Fr4OCl2, (100) thin film, film thickness ~14 Å, plane indexed on the ordered lattice, Rb replacing the outermost Fr atoms
functional: r2SCAN
calculated energy band gap: 0.72 eV

Ta6W5Mo(010) slab (space group Immm, orthorhombic), thickness t = 13.6 Å
functional: HSE06
calculated energy band gap: 0.00 eV